Calculated properties

When amorphous Sn42Ge30In28 oxide is calculated with r²SCAN with HSE06's shift (remark: a learned potential made the glass), the refractive index at a wavelength of 633 nm is 2.025.
We ran r²SCAN+rVV10 on amorphous Ti40La34Al26 oxide (remark: a learned potential made the glass) and found that its density (d) is 4.727 g/cm³, its Young's modulus is 103 GPa, its mean number of nearest neighbours around a cation is 5.85, its average bond distance is 2.160 angstrom and its ΔE$_f$ is -3.49 eV per atom.
When a-Sc$_{0.46}$Al$_{0.33}$La$_{0.21}$O$_{1.5}$ is calculated with r²SCAN with HSE06's shift (remark: a learned potential made the glass), the calculated E$_{Tauc}$ is 5.60 eV and the refractive index at a wavelength of 633 nm is 1.972.
When a-Al$_{0.73}$Ta$_{0.22}$Sc$_{0.05}$O$_{1.72}$ is calculated with r²SCAN+rVV10 (remark: a learned potential made the glass), the density (d) is 4.706 g/cm³, the Young's modulus is 137 GPa, the mean number of nearest neighbours around a cation is 4.94, the average bond distance is 1.873 angstrom and the ΔE$_f$ is -3.19 eV per atom.
When amorphous silicon zirconium oxynitride (Zr/(Si+Zr) = 0.05, N/(N+O) = 0.25) is calculated with r²SCAN with HSE06's shift (remark: a learned potential made the glass), the calculated E$_{Tauc}$ is 4.88 eV and the refractive index at a wavelength of 633 nm is 1.624.
We ran r2SCAN on a-Zn$_{0.54}$Al$_{0.31}$Ga$_{0.15}$O$_{1.23}$ (remark: a learned potential made the glass) and found that its static dielectric constant ε$_0$ is 10.3.
We ran r²SCAN with HSE06's shift on a-In$_{0.61}$Hf$_{0.29}$Sn$_{0.1}$O$_{1.695}$ (remark: a learned potential made the glass) and found that its calculated E$_{Tauc}$ is 2.90 eV and its refractive index at a wavelength of 633 nm is 2.078.
We ran r²SCAN with HSE06's shift on amorphous Al73Hf27 oxynitride with 17% N (remark: a learned potential made the glass) and found that its calculated E$_{Tauc}$ is 4.58 eV and its refractive index at a wavelength of 633 nm is 1.894.
We ran r²SCAN with HSE06's shift on a-Zr$_{0.9}$Ge$_{0.05}$Hf$_{0.05}$O$_2$ (remark: a learned potential made the glass) and found that its calculated E$_{Tauc}$ is 5.04 eV and its refractive index at a wavelength of 633 nm is 2.181.
We ran r²SCAN with HSE06's shift on amorphous hafnium oxynitride (N/(N+O) = 0.08) (remark: a learned potential made the glass) and found that its calculated E$_{Tauc}$ is 4.51 eV and its refractive index at a wavelength of 633 nm is 2.166.
We ran HSE06 on amorphous Al69Si25Ta6 oxide (remark: a learned potential made the glass) and found that its calculated electronic band gap taking tail states into account is 5.48 eV.
We ran r²SCAN+rVV10 on amorphous Ge42Se29Te29 (remark: a learned potential made the glass) and found that its density (d) is 4.992 g/cm³, its Young's modulus is 23.4 GPa, its CN_avg is 2.84, its average bond distance is 2.564 angstrom and its ΔE$_f$ is -0.0543 eV per atom.
When a-Ge$_{0.4}$Se$_{0.23}$S$_{0.37}$ is calculated with r²SCAN with HSE06's shift (remark: a learned potential made the glass), the refractive index at a wavelength of 1550 nm is 2.596.
We ran r²SCAN+rVV10 on a-Si$_{0.79}$Mg$_{0.13}$Al$_{0.08}$O$_{1.83}$ (remark: a learned potential made the glass) and found that its density (d) is 2.452 g/cm³, its Young's modulus is 80.5 GPa, its mean number of nearest neighbours around a cation is 4.15, its average bond distance is 1.701 angstrom and its ΔE$_f$ is -2.98 eV per atom.
When a-Si$_{0.71}$Ca$_{0.29}$O$_{1.71}$ is calculated with r²SCAN+rVV10 (remark: a learned potential made the glass), the density (d) is 2.577 g/cm³, the Young's modulus is 64.0 GPa, the mean number of nearest neighbours around a cation is 4.60, the average bond distance is 1.927 angstrom and the ΔE$_f$ is -3.08 eV per atom.
When amorphous Ge36Se64 is calculated with a learned potential, the mass per unit volume is 4.139 g/cm³, the total atomic number density is 32.50 atoms/nm³ and the ⟨CN⟩ is 2.718.
We ran r2SCAN on amorphous Fe–Co–B alloy (50 at.% Fe, 39 at.% Co and 11 at.% B) (remark: a learned potential made the glass) and found that its density (d) is 7.939 g/cm³, its CN_avg is 12.6, its average bond distance is 2.504 angstrom and its ΔE$_f$ is 0.0399 eV per atom.
When amorphous Al50Sc50 oxide is calculated with r²SCAN with HSE06's shift (remark: a learned potential made the glass), the calculated E$_{Tauc}$ is 5.75 eV and the refractive index at a wavelength of 633 nm is 1.890.
When a-Ta$_{0.31}$Hf$_{0.28}$Ti$_{0.21}$Ge$_{0.2}$O$_{2.155}$ is calculated with r2SCAN (remark: a learned potential made the glass), the static dielectric constant ε$_0$ is 16.3.
When amorphous La66Al34 oxynitride with 16% N is calculated with r2SCAN (remark: a learned potential made the glass), the static dielectric constant ε$_0$ is 21.4.
We ran r2SCAN on a-As$_{0.23}$Te$_{0.41}$Se$_{0.36}$ (remark: a learned potential made the glass) and found that its static dielectric constant ε$_0$ is 22.0.
When a-Si$_{0.5}$Na$_{0.23}$P$_{0.21}$Ba$_{0.06}$O$_{1.7}$ is calculated with r²SCAN with HSE06's shift (remark: a learned potential made the glass), the calculated E$_{Tauc}$ is 6.68 eV and the refractive index at a wavelength of 633 nm is 1.497.
We ran r²SCAN+rVV10 on a-Ge$_{0.12}$Si$_{0.07}$Sb$_{0.22}$Se$_{0.59}$ (remark: a learned potential made the glass) and found that its density (d) is 4.580 g/cm³, its Young's modulus is 15.4 GPa, its CN_avg is 2.62, its average bond distance is 2.504 angstrom and its ΔE$_f$ is -0.221 eV per atom.
When a-Zr$_{0.36}$La$_{0.26}$Nb$_{0.23}$Y$_{0.15}$O$_{1.91}$ is calculated with r²SCAN with HSE06's shift (remark: a learned potential made the glass), the calculated E$_{Tauc}$ is 4.52 eV and the refractive index at a wavelength of 633 nm is 2.148.